Q: What does r2SCAN+rVV10 on r2SCAN geometries give for an extra Cu atom in amorphous La2Si2O7 (charge 0, mean over cells' lowest sites) (remark: not checked against measurements; a learned potential made the glass; charge or spin leaves the guest in some cells)?
A: The solution energy (against bulk Cu) is 2.28 eV and the solution energy (against a free Cu atom) is -1.86 eV.

Q: What does r2SCAN meta-GGA give for the bound F–vacancy pair, with the vacancy on the N site, in hexagonal TaN (P-6m2, no. 187) (6 Ta and 8 N around the F atom, energy to form the vacancy counted, F2 gas as the F source, removed N placed in a pure N reservoir) (remark: not checked against measurements)?
A: The solution energy (without zero-point energy) is 2.71 eV and the solution energy (with zero-point energy) is 2.73 eV.

Q: What does PBE0-D3(BJ) on r2SCAN+rVV10 geometries give for one triplet O2 molecule in amorphous Al2SiO5 (at one cell's lowest site, centred 2.53 Å from the nearest atom of the undisturbed glass, closest contact O to O 2.70 Å) (remark: not checked against measurements; a learned potential made the glass; the search can miss sites where the gas takes an electron or reacts)?
A: The solution energy (from the free gas, negative if bound) is 0.09 eV.

Task: estimate the HSE06 on r2SCAN geometries result for an Mo atom dissolved interstitially in amorphous In2O3 (q = 0, average of the lowest-energy sites of the cells) (remark: not checked against measurements; a learned potential made the glass; an electronic state is unsure; charge or spin leaves the guest in some cells).
Answer: solution energy (against a free Mo atom) -5.19 eV

Task: estimate the rev-vdW-DF2 on r2SCAN+rVV10 geometries result for one NH3 molecule in low-density a-SiO2 (lowest-energy site in one cell, centered 2.32 Å from the nearest atom of the pristine glass, shortest contact H–O 1.94 Å) (remark: not checked against measurements; the glass is a bond-switching model).
Answer: solution energy (from the free gas, negative if bound) -0.62 eV

Q: What does RPBE on r2SCAN geometries give for an Si atom dissolved interstitially in amorphous Ti37Al27C36 (initially placed in the largest voids and relaxed, averaged over sites) (remark: not checked against measurements; a learned potential made the glass)?
A: The solution energy (against bulk Si) is 0.17 eV.

Task: estimate the PBEsol on r2SCAN geometries result for an extra Li atom in amorphous SiO2 with one OH group to six Si (charge +1, Fermi level at mid-gap, mean over cells' lowest sites) (remark: not checked against measurements; the glass is a bond-switching model).
Answer: solution energy (against bulk Li) -2.07 eV and solution energy (against a free Li atom) -3.75 eV

Task: estimate the r2SCAN meta-GGA result for an extra Na atom in porous organosilicate glass (SiCOH) with two methyl groups to three Si (charge +1, Fermi level at mid-gap, mean over cells' lowest sites) (remark: not checked against measurements; the glass is a bond-switching model).
Answer: solution energy (against bulk Na) -1.23 eV and solution energy (against a free Na atom) -2.31 eV

Q: What does r2SCAN meta-GGA give for a substitutional Ge impurity at the Ni site in orthorhombic NiSi (Pnma, no. 62) (remark: not checked against measurements)?
A: The solution energy (against bulk Ge and bulk Ni) is 3.64 eV.

Q: What does PBE0-D3(BJ) on r2SCAN+rVV10 geometries give for one triplet O2 molecule in amorphous SiOCN with 11% H (modelled as Si40O40N18C10H14) (at one cell's lowest site, centred 2.95 Å from the nearest atom of the undisturbed glass, closest contact O to H 2.54 Å) (remark: not checked against measurements; the glass is a bond-switching model; the search can miss sites where the gas takes an electron or reacts)?
A: The solution energy (from the free gas, negative if bound) is -0.23 eV.

Task: estimate the rev-vdW-DF2 on r2SCAN+rVV10 geometries result for one NO molecule in amorphous phosphosilicate with a 1:8 phosphorus-to-silicon atom ratio (represented by Si32P4O74) (lowest-energy site in one cell, centered 2.77 Å from the nearest atom of the pristine glass, shortest contact N–O 2.64 Å) (remark: not checked against measurements; the glass is a bond-switching model; the search can miss sites where the gas takes an electron or reacts).
Answer: solution energy (from the free gas, negative if bound) -0.26 eV

Q: What does rev-vdW-DF2 on r2SCAN+rVV10 geometries give for one HF molecule in OSG (SiCOH) with one methyl group per Si atom (modeled as Si22C22O33H66) (at one cell's lowest site, centred 2.32 Å from the nearest atom of the undisturbed glass, closest contacts H to O 1.62 Å and F to H 2.41 Å) (remark: not checked against measurements; the glass is a bond-switching model)?
A: The solution energy (from the free gas, negative if bound) is -0.51 eV.